{"compound": "tetragonal Ta4WRh", "space_group": "P4/mmm, tetragonal", "method": "DFT-r2SCAN", "worst-axis ρ_0λ [×10⁻¹⁶ Ω m²]": 19.6}
{"compound": "orthorhombic ScZr5Ru6", "space_group": "Cmmm, orthorhombic", "method": "DFT-r2SCAN", "worst-axis ρ_0λ [×10⁻¹⁶ Ω m²]": 17.9}
{"compound": "monoclinic La5Au", "space_group": "Cm, monoclinic", "method": "DFT-r2SCAN", "worst-axis ρ_0λ [×10⁻¹⁶ Ω m²]": 28.9, "spin polarisation of the current [%]": 0.0}
{"compound": "ZrTi2Ni3PdAs4", "space_group": "Pm", "method": "DFT-r2SCAN", "worst-axis ρ_0λ [×10⁻¹⁶ Ω m²]": 157}
{"compound": "trigonal BiNi2Te3", "space_group": "P-3m1, trigonal", "method": "r2SCAN+rVV10", "worst-axis ρ_0λ [×10⁻¹⁶ Ω m²]": 23.1}
{"compound": "Zr2CoPdCu2In2", "space_group": "P-4m2", "method": "DFT-r2SCAN", "worst-axis ρ_0λ [×10⁻¹⁶ Ω m²]": 31.0}
{"compound": "monoclinic PtZn5", "space_group": "C2/m, monoclinic", "method": "DFT-r2SCAN", "worst-axis ρ_0λ [×10⁻¹⁶ Ω m²]": 11.5}
{"compound": "tetragonal HfGa3", "space_group": "I4/mmm, tetragonal", "method": "DFT-r2SCAN", "worst-axis ρ_0λ [×10⁻¹⁶ Ω m²]": 27.2}
{"compound": "tetragonal Ti3MoC4", "space_group": "I4/mmm, tetragonal", "method": "DFT-r2SCAN", "worst-axis ρ_0λ [×10⁻¹⁶ Ω m²]": 22.0}
{"compound": "orthorhombic SrIrAl2", "space_group": "Cmcm, orthorhombic", "method": "DFT-r2SCAN", "worst-axis ρ_0λ [×10⁻¹⁶ Ω m²]": 69.1}
{"compound": "orthorhombic Ba6NiAu2", "space_group": "Pnnm, orthorhombic", "method": "DFT-r2SCAN", "worst-axis ρ_0λ [×10⁻¹⁶ Ω m²]": 65.7}
{"compound": "tetragonal Ta4NbMo5", "space_group": "P4/mmm, tetragonal", "method": "DFT-r2SCAN", "worst-axis ρ_0λ [×10⁻¹⁶ Ω m²]": 8.00}
{"compound": "hexagonal AcNiZn", "space_group": "P-6m2, hexagonal", "method": "DFT-r2SCAN", "worst-axis ρ_0λ [×10⁻¹⁶ Ω m²]": 17.2}
{"compound": "tetragonal Cu3RuS4", "space_group": "I-42m, tetragonal", "method": "DFT-r2SCAN", "worst-axis ρ_0λ [×10⁻¹⁶ Ω m²]": 69.1}
{"compound": "Sr2Ni2Zn15", "space_group": "R-3m", "method": "DFT-r2SCAN", "worst-axis ρ_0λ [×10⁻¹⁶ Ω m²]": 23.0}
{"compound": "orthorhombic SrMg7Al5", "space_group": "Imm2, orthorhombic", "method": "DFT-r2SCAN", "worst-axis ρ_0λ [×10⁻¹⁶ Ω m²]": 20.0}